DFT results

According to RPBE at r²SCAN's lattice, a lanthanum-for-hafnium substitution neighboring a carbon-for-oxygen substitution in baddeleyite-type HfO2 (charge 0, at a 4-fold site of O, C1 symmetry, local vibrational mode: the 2nd highest of 2, an asymmetric Hf-C-Hf stretch) (remark: its lab check passed, but had no case like this; may lie within the host's longitudinal optical band) has a harmonic wavenumber of 820 cm-1.